* SiBr* + * → Br* + Si* on Si-terminated tetragonal MoSi2(112), with * a surface site: r2SCAN+rVV10//rev-vdW-DF2 (remark: not checked against measurements; the surface itself rearranges) reaction energy (each species adsorbed separately) -0.55 eV